Computed values

Task: estimate the HSE06 ΔSCF on r2SCAN+rVV10 geometries result for a surface O atom (bonded to 2 H and 2 La; donating an H bond to O, donating an H bond to S; 0.1 Å above the adsorbate-free surface's top heavy atom) beside reacted EtSH (split into C2H5S (on La) and H (on O)) on hydroxylated hexagonal La2O3(0001), with 10.0 OH per nm² (coverage 0.83 per nm²) (remark: its lab check passed, but had no case like this; one of several forms of this termination; the surface is metastable, as it has a lower form; the substrate's O line converged slowly; other products may be lower; a little less sure, as it converged slowly).
Answer: ΔBE(O 1s) vs. the substrate peak 3.96 eV

Q: What does ωB97M-V//ωB97X-D3(BJ) give for the gas-phase reaction HfI<sub>4</sub>⁻ → HfI<sub>3</sub> + I⁻ (remark: not checked against measurements)?
A: The reaction energy for dissociation at 0 K is 2.40 eV.

Q: What does HSE06-D3(BJ)//r2SCAN+rVV10 give for the reaction O-H* + Ru(dmpd)2 → O-Ru(dmpd)* + Hdmpd (Ru(dmpd)2 = bis(2,4-dimethylpentadienyl)ruthenium) on beta-Si<sub>3</sub>N<sub>4</sub> (0001) with 6.0 OH and 6.0 NH groups per nm² (1.50 nm² supercell) (remark: not checked against measurements; the slab has a lower form)?
A: The energy change of reaction from isolated reactants to adsorbed products is -0.28 eV, the E(separated products) − E(separated reactants) is 0.84 eV, the reaction energy between isolated reactants and isolated products, surface annealed is 0.71 eV and the desorption energy E<sub>des</sub> of the gas-phase product is 1.12 eV.

Q: What does LAK on r2SCAN geometries give for an O atom (bonded to 2 Ga and 2 Zn; 2.75 Å from the defect) at an O vacancy holding one H (charge -1; as H on metal; the missing O was bonded to 2 Ga and 1 Zn; nearest metals Ga at 1.8 Å, Zn at 1.9 Å, Ga at 2.7 Å, Ga at 3.1 Å and Ga at 3.4 Å) in a-In–Ga–Zn–O with cation ratio In:Ga:Zn = 1:1:4 (remark: such values missed their lab check; a learned potential made the glass; it may ionize in a larger cell; metals trap two of the electrons, and in HSE06 such forms are almost never as stable as charge +1)?
A: The ¹⁷O quadrupole coupling C_Q (eQV_zz/h) is 3.59 MHz.

Task: estimate the ωB97M-V/C-PCM//B3LYP-D4 result for the aqueous cleavage of the Ge-H bond of Ge(GeH3)2F-H (a cluster model of germanium) by F⁻ (3 further explicit waters, etchant at 1 mol/L, associative path) (remark: this method missed its lab check).
Answer: reactant-complex free energy at 25 °C, referenced to the free reactants 29.3 kJ/mol, Gibbs free energy of the intermediate (adduct) relative to the separated reactants at 25 °C 13.1 kJ/mol and Gibbs free energy ΔG at 25 °C of the second transition state, in which the Ge–H bond breaks and hydrogen is transferred, referenced to infinitely separated reactants 156.5 kJ/mol

Task: estimate the ωB97M-V//ωB97X-D3(BJ) result for the gas-phase dissociative electron attachment e⁻ + MoCp(NH2)2 → MoCp(NH2) + NH2⁻ (remark: not checked against measurements; a ground state's spin is unsure).
Answer: thermodynamic threshold energy at 0 K 2.51 eV

Task: estimate the r2SCAN-D4/SMD//B3LYP-D4 result for Ga–As hydrolysis (cluster: Ga(OH)<sub>2</sub>(H<sub>2</sub>O)-AsH<sub>2</sub>, model for: GaAs, reagent and solvent: water) (3 extra explicit H2O, pure water, hydrolysis reaction) (remark: this method missed its lab check; rough, as its top isn't a saddle; the metal has fewer neighbors than in many solids, so may react far more easily than its film; the metal may hold too few waters; ωB97M-V's barriers on metals are below measured ones).
Answer: ΔG‡ at 25 °C (maximum rise in G from the reactants or any prior minimum) 102.1 kJ/mol and log10 k (Eyring, per bond, k in s⁻¹, 25 °C, pure water) -5.1

Q: What does ωB97X-D3(BJ) (ωB97X-V for some structures) give for the encounter complex of Ni(PF<sub>3</sub>)<sub>3</sub> and HI en route to the oxidative-addition product NiHI(PF<sub>3</sub>)<sub>3</sub> in the gas phase (spin singlet)?
A: The entropy difference ΔS vs. free reactants (298 K, 1 bar) is -128.9 J/(mol K).

Q: What does r2SCAN+rVV10 give for AlMe2Cl adsorbed on α-cristobalite SiO2(101) with 4.9 OCH3 per nm² (coverage 0.61 × 10¹⁴ cm⁻², molecular state) (remark: distant slab atoms move, so it may depend on the cell's size; at best metastable, as a reacted form is lower in r2SCAN+rVV10)?
A: The shortest bond from adsorbate Al to surface O is 1.97 Å, the largest Δd(Al-Cl) on adsorption is 0.059 Å and the largest Δd(Al-C) on adsorption is 0.021 Å.

Task: estimate the r2SCAN+rVV10//rev-vdW-DF2 result for SiF<sub>3</sub>* → SiF<sub>2</sub>* + F* on Mo(110) (remark: the same calculation in rev-vdW-DF2 missed its lab check).
Answer: forward activation barrier from the adsorbed reactant 0.63 eV

Task: estimate the rev-vdW-DF2//r2SCAN+rVV10 result for H2 adsorbed on bare Si(100), with buckled dimers (p(2×2)) (coverage 0.85 per nm², intact) (remark: the same calculation in r2SCAN+rVV10 missed its lab check).
Answer: adsorption energy (negative if bound) -0.07 eV

Q: What does PBE0-D3(BJ)//ωB97X-D3(BJ) give for the gas-phase dissociative ionization e⁻ + SiMe2(SiH3) → SiMe2 + SiH3⁺ + 2 e⁻ (remark: not checked against measurements)?
A: The thermodynamic threshold energy at 0 K is 10.68 eV.

Task: estimate the rev-vdW-DF2 result for the elementary step NH<sub>2</sub>* → NH* + H* at the N/Ti-terminated (100) surface of TiN (remark: this method missed its lab check).
Answer: forward activation barrier from the adsorbed reactant 1.61 eV

Task: estimate the RPBE on rescaled r2SCAN geometries result for a free-standing 0.84 nm thick (001) film of NiSi (Pnma) (12 atomic layers, both faces Si-terminated and cut 0.59 Å above the next Ni layer, with 5.9 F atoms/nm² adsorbed in an ordered layer on the top face) (remark: this method missed its lab check on elements' work functions).
Answer: mean work function φ (upper and lower surfaces) 5.04 eV

Task: estimate the transition-state theory on r2SCAN+rVV10 result for the reaction HfCp(OMe)3 → C8H13HfO3* + H* (by C-H scission; HfCp(OMe)3 = (cyclopentadienyl)trimethoxohafnium) at a full inhibitor layer of (dimethylamino)trimethylsilane (bound by SiMe3(NMe2) → SiC5H14N* + ½ H2; 1.9 per nm²), less one molecule per cell, on clean Ru(0001) (lateral cell area 1.57 nm², under 10 Pa of gas) (remark: not checked against measurements; an unconfirmed saddle; assumes that the H is carried off; with estimated vibrations).
Answer: log10 of the net rate per site in s⁻¹ at 150 °C, for this reaction in the absence of competing ones 4.1, log10 of the net rate per site in s⁻¹ at 250 °C, for this reaction in the absence of competing ones 4.1 and log10 of the net rate per site in s⁻¹ at 350 °C, for this reaction in the absence of competing ones 4.1

Task: estimate the r2SCAN ΔSCF on r2SCAN+rVV10 geometries result for a C atom (in C3H7Cl2Si; bonded to 2 H and 2 C) of the adsorbed product of the step O-H* + Si(nPr)Cl3 → O-Si(nPr)Cl2* + HCl on hydroxylated monoclinic HfO2(-111), with 2.3 terminal OH and 2.3 bridging OH per nm² (coverage 0.76 per nm²) (remark: not checked against measurements; the product may have lower forms).
Answer: core-level C 1s binding-energy shift (relative to C bonded to 2 H and 2 C in gaseous Si(nPr)Cl3) -1.71 eV, initial-state part of the C 1s shift (relative to C bonded to 2 H and 2 C in gaseous Si(nPr)Cl3) -0.80 eV and final-state (screening) part of the C 1s shift (relative to C bonded to 2 H and 2 C in gaseous Si(nPr)Cl3) -0.91 eV

Task: estimate the r2SCAN + Boltzmann transport with electron-phonon scattering result for InNbS2 (P-6m2) (remark: this method missed its lab check on Hall coefficients for a constant mean free path).
Answer: low-field ordinary Hall constant at 295 K for a field applied along the a direction (positive if hole-like) 9.94 ×10⁻¹⁰ m³/C, initial slope dρ_H/dB of the ordinary Hall resistivity at 295 K for B ∥ c (negative if electron-like) 6.53 ×10⁻¹⁰ m³/C, ordinary Hall effect (OHE) coefficient averaged over orientations at 295 K (weak field, negative for electrons) 8.81 ×10⁻¹⁰ m³/C and Hall mobility μ<sub>H</sub> limited by electron-phonon scattering (T = 295 K, from orientationally averaged quantities) 13 cm²/(V s)

Q: What does DFT-HSE06 give for a H interstitial defect adjacent to a F interstitial defect (H<sub>i</sub>–F<sub>i</sub>) in zincblende SiGe (F-43m) (ordered alloy, lowest-energy configuration for each charge state) (remark: not checked against measurements)?
A: The minimum principal component of the elastic dipole tensor for q = 0 (positive = expansive) is 8.2 eV, the P<sub>2</sub> (q = 0), elastic dipole tensor eigenvalue with P<sub>1</sub> ≤ P<sub>2</sub> ≤ P<sub>3</sub> (positive for expansion) is 8.2 eV and the largest principal value of the elastic dipole tensor in charge state 0 (positive for lattice expansion) is 11.2 eV.

Task: estimate the scalar-relativistic CCSD(T) result for a pair of neutral As and Pb atoms in vacuum (lowest state found, E(AB) − E(A) − E(B)) (remark: not checked against measurements; less sure, as one determinant describes the pair poorly).
Answer: interaction energy ΔE<sub>int</sub> at 0.7 Å 998.8 eV

Q: What does r2SCAN+rVV10 give for Ge-doped Pbcn HfO<sub>2</sub> (18.8 cat.% Ge) (fully relaxed Hf<sub>26</sub>Ge<sub>6</sub>O<sub>64</sub> supercell, one special quasi-random structure) (remark: not checked against measurements; the monoclinic phase is strongly distorted)?
A: The total energy relative to monoclinic is 26.4 meV per formula unit.

Q: What does PBE0-D3(BJ)//ωB97M-V give for the gas-phase reaction SeH(CF3) → Se + CHF3 (remark: not checked against measurements; the products need a change of spin)?
A: The one-step activation enthalpy at 298 K is 258.7 kJ/mol.

Q: What does DFT-r2SCAN give for diffusion of interstitial F in Ru<sub>2</sub>Al<sub>3</sub> (I4/mmm) (highest-energy transition state of (001) in-plane migration, F neighboring 2 Al)?
A: The energy ħω of the lower of the two F modes transverse to the diffusion path (frozen lattice) is 19 meV and the higher vibrational energy ħω of F perpendicular to the migration path (host atoms fixed) is 85 meV.

Task: estimate the r2SCAN-D4//ωB97X-D3(BJ) result for the vapor-phase elimination of atomic Br from SiBr<sub>2</sub>I<sub>2</sub> to give SiBrI<sub>2</sub> (remark: not checked against measurements).
Answer: bond dissociation energy D_0 3.52 eV

Q: What does DFT-HSE06 give for a N vacancy (V<sub>N</sub>) in wurtzite aluminum nitride (P6<sub>3</sub>mc) (spin magnetic moments of 0 and 1 μB in charge states +3 and +2, respectively)?
A: The (3+/2+) charge transition level above the VBM is 0.83 eV and the (3+/2+) charge transition level below the CBM is 4.76 eV.

Task: estimate the r2SCAN with half a core hole result for an O atom (neighbours Ga at 1.89 Å (which has 4 O), In at 2.07 Å (4 O), In at 2.30 Å (6 O); 2.07 Å from the defect) at an O vacancy (charge +2; the missing O was bonded to 4 In; nearest metals In at 2.1 Å, In at 2.2 Å, In at 2.6 Å, In at 2.9 Å and In at 3.5 Å) in a-In–Ga–Zn–O with cation ratio In:Ga:Zn = 2:1:1 (broadened by 1 eV, energy scale aligned to the experimental peak of ZnO) (remark: such values missed their lab check; a learned potential made the glass).
Answer: O K-edge absorption onset at a cross section of 0.25 Mb 531.12 eV, intensity-weighted mean energy of the O K-edge absorption (528–548 eV) 538.07 eV, O K-edge NEXAFS peak position (1st of 3) 533.9 eV, O K-edge photoabsorption peak location (no. 2 of 3) 536.6 eV and O K-edge absorption peak energy (3rd of 3 peaks) 538.9 eV

Q: What does r2SCAN ΔSCF on HSE06 geometries give for a Si atom (bonded to 2 O at 1.61 to 1.62 Å and 2 Si at 2.31 to 2.35 Å; bonded to the added O; 0.8 Å into the Si0.75Ge0.25 from the interface) at interstitial O (charge 0; 0.3 Å into the Si0.75Ge0.25 from the interface) in a stack of Si<sub>0.75</sub>Ge<sub>0.25</sub>(110)/SiO<sub>2</sub> heterostructure with the Si<sub>0.75</sub>Ge<sub>0.25</sub> epitaxially strained to Si (remark: atoms' shifts narrowly missed their lab check; one small model of the interface; the frozen core made Si's shifts 12% too large in test molecules)?
A: The ΔBE(Si 2p) vs. the interior average of defect-free Si<sub>0.75</sub>Ge<sub>0.25</sub> is 1.53 eV.

Task: estimate the r2SCAN-D4/SMD//B3LYP-D4 result for the silicon nitride wet-etch step in which aqueous HF with H<sub>3</sub>PO<sub>4</sub> breaks the Si-N bond of the model cluster Si(NH<sub>2</sub>)<sub>3</sub>-N(SiH<sub>3</sub>)<sub>2</sub> (associative route in 1 M pre-associated etchant with 3 extra explicit solvent waters) (remark: this method missed its lab check).
Answer: reactant-complex free energy at 25 °C, referenced to the free reactants -11.9 kJ/mol, Gibbs energy of activation Δ‡G for TS1 measured from the isolated reactants (formation of the Si-F bond, 25 °C) -1.9 kJ/mol, Gibbs free energy at 25 °C of adduct intermediate Int1 referenced to the infinitely separated reactants -63.4 kJ/mol, G(INT2, adduct) − G(separated reactants) at 25 °C -79.2 kJ/mol, ΔG of TS3 vs. separated reactants (Si-O bond forming, 2 H transfers, 25 °C) -37.8 kJ/mol and Int3 adduct free energy vs. free reactants (25 °C) -139.0 kJ/mol

Q: What does HSE06 ΔSCF on r2SCAN geometries give for a metal with a share of the trapped electrons at interstitial H (charge -1; with two electrons trapped on metals) in a-In–Ga–Zn–O with cation ratio In:Ga:Zn = 2:1:2 (remark: not checked against measurements; a learned potential made the glass; without the cell's charged background, about 0.2 eV higher per unit of positive charge; most sites may ionize in a larger cell; some sites aren't minima in HSE06; most sites include a lasting rearrangement of the glass; most sites are probably less stable than at charge +1)?
A: The In 3d core-level shift (CLS) averaged over 19 In sites and referenced to the mean In binding energy in the defect-free film is -0.57 eV, the In 3d binding energy minus its mean value in the defect-free film (minimum over 19 In sites) is -1.01 eV, the In 3d core-level binding energy shift relative to the In average in the defect-free film (maximum over 19 sites where the atom is In) is -0.15 eV, the avg. ΔBE(In 3d) (10 sites bonded to 4 O, vs. mean In BE of the defect-free film) is -0.66 eV and the avg. ΔBE(In 3d) (8 sites bonded to 5 O, vs. mean In BE of the defect-free film) is -0.46 eV.

Task: estimate the r2SCAN+rVV10 result for the etch step *TiF3 + HF(g) → *TiF3-F + H (on 1 O) (HF splitting its H-F bond; once the site has reacted with 3 HF) on clean anatase TiO<sub>2</sub> (101) slab (1.16 nm² surface cell).
Answer: r(Ti-F) at the TS, bond formed 2.87 Å, interatomic F-H distance in the activated complex (bond cleaved by the reaction) 0.97 Å and lower limit of the imaginary vibrational frequency at the transition state 83 cm^-1

Task: estimate the PBE0-D3(BJ) result for the gas-phase reaction NHBr2 → NHBr + Br.
Answer: reactant N-Br distance to the leaving group 1.892 Å, total Wiberg-Mayer bond index to the leaving ligand 0.99, inverse compliance constant of the breaking bond 241 N/m, net Bader charge on the leaving group in the reactant 0.14 e and electronic dissociation energy to unrelaxed fragments 184 kJ/mol

Task: estimate the LC-ωPBE-D3(BJ)/SMD//B3LYP-D4 with no outer waters and a literature proton hydration energy result for the aqueous half-reaction [Ru(NH2OH)(H2O)5]³⁺ + e⁻ ⇌ [Ru(NH2OH)(H2O)5]²⁺ (ligand, in any protonation state: hydroxylamine) (remark: the same calculation in ωB97M-V/SMD missed its lab check; the method's mean absolute error on like measurements is 0.44 V).
Answer: standard potential E° vs. SHE 0.75 V

Task: estimate the ωB97M-V/SMD//B3LYP-D4 result for Ta–O bond cleavage in TaO(OH)<sub>2</sub>-OTaO(OH)<sub>2</sub> (a cluster model of Ta<sub>2</sub>O<sub>5</sub>) by OH⁻ in aqueous solution (extra explicit H2O: 3, etchant: 1 mol/L, reaction type: hydrolysis) (remark: this method missed its lab check; includes the metal's uptake of water; the metal may hold too few waters; forms with a further bridge, which can be much lower, were left out).
Answer: reactant-complex free energy at 25 °C, referenced to the free reactants -122.7 kJ/mol, free energy barrier to Ta–O bond breaking measured from the isolated reactants at 25 °C -46.4 kJ/mol and Gibbs free energy change from the separated reactants to the product complex at 25 °C -62.4 kJ/mol